{"formula": "La3O", "sg": "No. 182", "xc": "PBEsol", "energy of formation [eV per atom]": -1.38}
{"formula": "La2GaAl2Sb", "sg": "No. 187", "xc": "PBEsol", "energy of formation [eV per atom]": -0.63}
{"formula": "V5CuC2", "sg": "No. 71", "xc": "HSE06", "energy of formation [eV per atom]": -0.40}
{"formula": "B2Al3As4Sb", "sg": "No. 44", "xc": "PBEsol", "energy of formation [eV per atom]": 0.01}
{"formula": "Li4MnTe4", "sg": "I-42m", "xc": "SCAN", "remark": "doubtful: it includes the strain energy of another functional's geometry", "energy of formation [eV per atom]": -0.72}
{"formula": "ZrPd2RuSi4", "sg": "No. 6", "xc": "OFR2", "remark": "doubtful: it includes the strain energy of another functional's geometry", "energy of formation [eV per atom]": -0.49}
{"formula": "InPbTeF", "sg": "P4/nmm", "xc": "WC", "remark": "doubtful: it includes the strain energy of another functional's geometry", "energy of formation [eV per atom]": -0.87}
{"formula": "MgAg2TiSe4", "sg": "No. 82", "xc": "HSE06", "energy of formation [eV per atom]": -0.85}
{"formula": "SbN3", "sg": "No. 146", "xc": "LDA", "energy of formation [eV per atom]": 0.65}
{"formula": "Sn3CuAu2", "sg": "No. 167", "xc": "rMS-RPBEl", "remark": "doubtful: it includes the strain energy of another functional's geometry", "energy of formation [eV per atom]": -0.19}
{"formula": "Mo8Ni", "sg": "No. 139", "xc": "SevenNet-0 (machine-learned potential)", "energy of formation [eV per atom]": -0.04}
{"formula": "Mg3Hg3Se5Te", "sg": "P3m1", "xc": "PET-OMat-S (machine-learned potential)", "energy of formation [eV per atom]": -0.69}
{"formula": "VMoCu14", "sg": "No. 44", "xc": "PBEsol", "energy of formation [eV per atom]": 0.18}
{"formula": "Sr2ZnO3", "sg": "No. 164", "xc": "SevenNet-0+D3(BJ) (machine-learned potential)", "energy of formation [eV per atom]": -2.29}
{"formula": "Gd2CoAl4Pb2", "sg": "I4/mmm", "xc": "MACE-MPA-0 (machine-learned potential)", "energy of formation [eV per atom]": -0.42}
{"formula": "anatase-type zirconium(IV) oxide", "xc": "r2SCAN", "remark": "doubtful: it includes the strain energy of another functional's geometry", "energy of formation [eV per atom]": -3.72, "experiment": "ZrO2 (α, P21/c): formation enthalpy -1097.5 kJ/mol, or -3.7915 eV/atom (298 K)"}
{"formula": "NbMo2S4", "sg": "No. 12", "xc": "HSE06", "remark": "doubtful: it includes the strain energy of another functional's geometry", "energy of formation [eV per atom]": -0.85}
{"formula": "GeHgS2", "sg": "No. 156", "xc": "PET-OMat-S (machine-learned potential)", "energy of formation [eV per atom]": -0.15}
{"formula": "Ta4Mo3", "sg": "I4/mmm", "xc": "PBEsol", "energy of formation [eV per atom]": -0.17}
{"formula": "CaAu4P2", "sg": "R-3m", "xc": "MS2", "remark": "doubtful: it includes the strain energy of another functional's geometry", "energy of formation [eV per atom]": -0.18}
{"formula": "LaCuGe", "sg": "P63/mmc", "xc": "TM", "remark": "doubtful: it includes the strain energy of another functional's geometry", "energy of formation [eV per atom]": -0.69}
{"formula": "WRu", "sg": "Pmma", "xc": "BLYP", "energy of formation [eV per atom]": 0.05}
{"formula": "iron monoaluminide", "sg": "No. 62", "xc": "MACE-MPA-0 (machine-learned potential)", "energy of formation [eV per atom]": -0.25, "experiment": "FeAl (Pm-3m): formation enthalpy -0.26452 eV/atom (298 K)"}
{"formula": "ZnGeSb", "sg": "No. 164", "xc": "vdW-DF2", "energy of formation [eV per atom]": -0.02}